First-principles data

When trigonal Zr$_{3}$NbMg$_{2}$C$_{2}$ [P$\bar{3}$m1] (ordered, space group P3m1, 0% unlike pairs) is calculated with MACE-MPA-0 (machine-learned potential), the energy of formation is -0.4 eV/atom.